Within r²SCAN+rVV10 on rev-vdW-DF2 geometries, an ordered monolayer of the thiol C6H6S (R-SH → RS* + ½ H2, R = phenyl) on adsorbate-free Ni(111) surface (3.21 molecules per nm², 1 per cell) (remark: not checked against measurements; a ring has leant over, and binds through its carbons) is found to have an average reaction energy per adsorbate (uncoated surface and gas as reference, negative = favourable) of -2.25 eV.
An H atom (neighbours Zn at 1.73 Å (which has 3 O), In at 1.82 Å (3 O); nearest O at 2.58 and 2.64 Å) at an O vacancy with two H 4.3 Å away (charge 0; as two H on metals; the missing O was bonded to 4 In; the metals nearest to the vacant site are In at 2.2 Å, In at 2.7 Å, In at 2.7 Å, In at 2.9 Å and Zn at 3.0 Å) in a-InZnO (In:Zn = 1:2) was studied in r2SCAN meta-GGA (remark: such values missed their lab check, which had only other elements; a learned potential made the glass; includes a lasting rearrangement of the glass), where its electric quadrupole coupling constant C_Q of the ²H nucleus equals 0.052 MHz and its quadrupolar asymmetry parameter η_Q equals 0.62.
Within collision-limit rate theory on ωB97M-V//ωB97X-D3(BJ), the gas-phase formation of Sc(OH)3 and HCl from Sc(OH)2Cl and H2O by protonolysis (remark: this method missed its lab check on rates; no saddle was found, and the real rate may be far lower; a structure keeps a stray imaginary mode) is found to have an upper bound on log10(reaction probability per collision) at 100 °C (high-pressure limit) of -7.0, an upper bound on log10(reaction probability per collision) at 200 °C (high-pressure limit) of -5.6, an upper bound on log10(reaction probability per collision) at 300 °C (high-pressure limit) of -4.7 and an upper bound on log10(reaction probability per collision) at 400 °C (high-pressure limit) of -4.0.
Within r2SCAN meta-GGA, a vacancy–nitrogen defect pair (V_O–N_O) in rhombohedral AlLaO3 (charge +3) (remark: such values missed their lab check, which had only other elements) is found to have an Al 2p XPS binding energy shift from the pristine host (initial-state approximation, one atom 1.7 Å away from the defect center) of 0.03 eV, a La 3d XPS binding energy shift from the pristine host (initial-state approximation, one atom 2.4 Å away from the defect center) of -0.05 eV, a La 3d XPS binding energy shift from the pristine host (initial-state approximation, one atom 2.5 Å away from the defect center) of 0.30 eV, an initial-state Al 2p core-level binding-energy shift relative to the perfect crystal (single atom 3.1 Å from the defect center, lower value of the 2 inequivalent sites at that distance) of 0.37 eV, an Al 2p BE(defective) − BE(pristine), initial state only, single atom, higher-valued of 2 kinds of site at 3.1 Å from the defect centre of 0.43 eV and a La 3d XPS binding energy shift from the pristine host (initial-state approximation, one atom 3.6 Å away from the defect center) of 0.26 eV.
Within rev-vdW-DF2, Co/Si-terminated CoSi2(110) with F in a subsurface interstitial position (the most weakly bound atom of an adsorbed layer of 9.9 F atoms/nm² (8 per cell), with the others left on the surface, most stable site up to 2.15 Å deep) (remark: the layer reconstructs the surface, and other reconstructions may be lower) is found to have a height h of F above the top atoms of the bare surface of -2.29 Å, a nearest-neighbor F–Si distance of 1.79 Å, a nearest-neighbor F–Co distance of 1.98 Å, a distance d_F–F to the nearest neighbouring F of the overlayer of 4.37 Å and a Bader charge on F of -0.94 e.
The recoil ejection of W from the surface of tungsten (110) (clean starting surface, added oxygen coverage 3.5 nm⁻²) (kick along the outward normal to the W atom, which has 10 W-W and 1 W-O bonds to the surface and lies 1.15 Å below the highest atom, 0.85 nm² cell at 0 K, one trajectory after a recoil of 12.17 eV) was studied in r²SCAN molecular dynamics, where its magnetisation integrated within the W's atomic spheres at t = 155.31 fs equals 4.25 Bohr magnetons, its magnetisation integrated within the W's atomic spheres at t = 209.31 fs equals 4.48 Bohr magnetons and its magnetisation integrated within the W's atomic spheres at t = 275.31 fs equals 4.52 Bohr magnetons.
Within HSE06 hybrid DFT, Hg on Ge's site in diamond-cubic Ge (space group Fd-3m) (at the measured lattice, charge -1, spin 1/2, about Cs symmetry, nucleus: Ge with 4 Ge at 2.45 Å, 3.94 Å from the atom with the most spin, mean of 2 alike) (remark: probably depends on the cell's size; sensitive to the k-mesh) is found to have a Voronoi spin population of the atom of 0.033 electrons, a PAW-sphere s spin population of the atom of 0.002 electrons, an atomic p spin population ρ_p (PAW sphere) of 0.019 electrons and a N_d↑ − N_d↓ in the atom's PAW sphere of 0.001 electrons.
Within HSE06 on r²SCAN geometries, In on B's site at the B core of the 30° Shockley partial in BAs (space group F-43m) (Burgers vector 1/6⟨112⟩, line along ⟨110⟩, glide plane (111), core structure: glide set, with its core atoms paired along the line, one defect per 13.5 Å of line) (remark: not checked against measurements) is found to have a most stable charge state at the dislocation core with the Fermi level at mid-gap of 0.00 e and a stable q (bulk site, E_F − E_V = E_g/2) of 0.00 e.
An arsenic substitutional on indium (As_In) in GaInO4Zn (space group #160) (ordered model, charge +2, no free-carrier scattering, 1e20 defects/cm³, 300 K, relaxation-time approximation) was studied in r²SCAN + T-matrix and Boltzmann transport (remark: this method missed its lab check on dopants that give free carriers; the defect's scattering is probably a little low; the real, disordered material conducts heat much less well), where its phonon MFP at 50% thermal conductivity accumulation equals 200 nm.
gaseous Ga(C2H5)2(CH3S) was studied in ωB97X-D3(BJ), where its dipole moment equals 1.99 D.
The reaction Si(SiH3)4(g) + H* → Si(SiH3)3* + SiH4(g) (exchange with a surface group; the two bonds swap partners) at a surface Si atom on H-covered Si(110) (1.25 nm² cell) was studied in RPBE//r²SCAN+rVV10 (remark: not checked against measurements), where its energy of adsorption of the unreacted species (exothermic taken as negative) equals 0.22 eV and its overall reaction energy ΔE (isolated reactants → isolated products) equals 0.52 eV.
Within optB86b-vdW, SnSSe (Se-Sn-S from the top) on ZrSe2 halfway between AbC AbC and AbC BcA stacking (sites lettered from the bottom, anions in capitals, strained to a common lattice) (remark: not checked against measurements; rough, as the gap is nearly or fully closed) is found to have a potential step (top vacuum minus bottom vacuum) of 252.3 mV.
Within HSE06 ΔSCF on r²SCAN+rVV10 geometries, a surface Zn atom (bonded to 3 O, and to C of the adsorbate; 1.0 Å below the adsorbate-free surface's top heavy atom) beside reacted AlMe3 (split into C2H6Al (on O) and CH3 (on Zn)) on hydroxylated wurtzite ZnO(0001) surface with 5.6 OH per nm² in bridge sites (coverage 0.92 per nm²) (remark: its lab check passed, but had no case like this; the slab has an unscreened polarization field; the slab's own field lowers the top's lines by roughly 0.2 eV against the substrate's; other products may be lower) is found to have a XPS chemical shift of Zn 2p3/2 from the substrate component of -0.34 eV.
Within r²SCAN ΔSCF on r²SCAN+rVV10 geometries, a Mo atom (bonded to O and 4 Cl, and to O of the surface) of intact adsorbed MoOCl4 on clean monoclinic HfO2(-111) slab (coverage 0.76 per nm²) (remark: its lab check passed, but had no case like this; its calibration, in a metal, may not carry over; less sure, as electrons probably drifted into a level that the hole pulls down; functionals disagree widely; less sure for a transition metal in a compound) is found to have a Mo 3d5/2 binding energy (referenced to the vacuum level of the adsorbate-free surface, calibrated to one measured line) of 237.92 eV.
the wet-etch intermediate for breaking the Sn-N bond of Sn(OH)3-NHSn(OH)3 (cluster model for the oxidised surface of Sn nitride) with aqueous HCl (3 further explicit waters, etchant at 1 mol/L, its parts already together, a path on which the metal first binds the new group; at this point: with the bond whole and a new group other than water on the metal) was studied in ωB97M-V/SMD//B3LYP-D4, where its Wiberg index of the scissile Sn–N bond to the leaving group equals 0.52.
The removal of one surface atom as H2O(g) on initially bare α-MoO3(010), after adsorbing 5.4 HCl per nm² (1.29 nm² cell) was studied in rev-vdW-DF2//r²SCAN+rVV10 (remark: not checked against measurements; a rebuilt layer, which a real surface needn't reach; an upper bound; the slab may be too thin), where its removal energy at the easiest site found, with any ligands taken from the surface equals 3.74 eV.
Within PBEsol on r²SCAN+rVV10 geometries, perovskite SrTiO3 with 6 Nd for Sr and 6 Al for Ti in 8 formula units (one quasi-random cell, stress-free, space group Amm2, pseudocubic axes a ≤ b ≤ c) (remark: this method missed its lab check) is found to have an optical relative permittivity parallel to a of 4.93, a clamped-ion permittivity along the b axis of 4.92 and an ε_∞ along c of 4.92.
Within RPBE ΔSCF on r²SCAN+rVV10 geometries, an O atom (bonded to C and Sn, and to 2 Cu of the surface) of intact adsorbed Sn(OMe)4 on bare Cu(111) slab (coverage 1.14 per nm²) (remark: not checked against measurements; partly dissociated, with a bond stretched by over 18%) is found to have a core-level O 1s binding-energy shift (relative to O bonded to C and Sn in gaseous Sn(OMe)4, after adding the adsorbate-free surface's work function) of -2.03 eV.
antiparallel bilayer MgCl2 with AbC AcB stacking (sites lettered from the bottom, anions in capitals) was studied in rev-vdW-DF2 with spin-orbit coupling (remark: not checked against measurements), where its change in average atomic-site electrostatic potential from the bottom layer to the top layer equals -9.0 mV.
A zirconium–yttrium defect pair (Zr_La–Y_La) in hexagonal La2O3 (space group #164) (charge 0, spin 1/2, about Cs symmetry, nucleus: Y with 6 O at 2.25 to 2.41 Å, part of the defect, 3.95 Å from the atom with the most spin) was studied in DD-PBE0 on HSE06 geometries (remark: this charge is never the stable one; the isotropic part lacks core polarization), where its isotropic part of the ⁸⁹Y hyperfine tensor equals -6.34 MHz and its anisotropic ⁸⁹Y hyperfine parameter b (A∥ = a + 2b) equals -0.25 MHz.
Within optB86b-vdW on r²SCAN geometries, Bi on C's site in NbC (space group Fm-3m) (remark: not checked against measurements) is found to have a solution energy of Bi relative to bulk Bi and diamond of 8.76 eV.
The band of the antisymmetric N-H stretch of weakly hydrogen-bonded NH2 bonded to Si (3 modes per cell) at the reacting site before the step N-H* + RuCp2 → N-Ru(C5H5)* + CpH on (0001)-oriented β-Si3N4 with 6.0 NH2 and 6.0 NH surface species per nm² (1.5 nm² cell) was studied in DFT (PBEsol) (remark: not checked against measurements), where its infrared intensity I_⊥ (per cell, field perpendicular to the surface plane) equals 23 km/mol.
The reaction Ga-O + H2 → Ga-H + H-O of one molecule with one Ga-O bond in amorphous Ga2O3 (at one 1.87 Å bond picked as typical, with the attacked Ga bonded to 4 O, and the leaving O to 3 Ga at angles of 111° and 121° to the bond, with the molecule beside it, before it reacts) was studied in r²SCAN+rVV10 (remark: a learned potential made the glass; other bonds change too), where its net charge on the attacked Ga by Bader partitioning equals 1.91 e, its leaving O Bader charge equals -1.29 e, its atoms-in-molecules (AIM) net charge of the molecule's attacking hydrogen equals 0.08 e and its Bader charge on the transferred H atom equals -0.10 e.
Within r2SCAN meta-GGA, C on Al's site in wurtzite AlN (space group P63mc) (net spin 1 μB at charge +2 and 0 μB at charge +1) (remark: other motions may carry the capture; one vibration describes it poorly; one charge would lose its carrier to a band; from an extrapolated curve; such barriers missed their lab check, and real ones can be far lower) is found to have a non-radiative electron-capture barrier by Marcus theory, starting from charge state +2 of 1.85 eV.